Calculated properties

| Compound | Space group | Method | Result |
|---|---|---|---|
| Cu2ZnGeTe3S | Cm | r²SCAN+rVV10 | formation energy -0.27 eV/atom |
| orthorhombic perovskite barium uranate(IV) | - | DFT (r2SCAN) | theoretical band gap 0.48 eV |
| CsAlF4 (cesium tetrafluoroaluminate) | #189 | DFT (r2SCAN) | bulk modulus 39 GPa |
| LiSrTa2O6F | Imma | DFT (r2SCAN) | density 6.64 g/cm³; energy above competing phases 30 meV/atom; cohesive energy 6.63 eV/atom |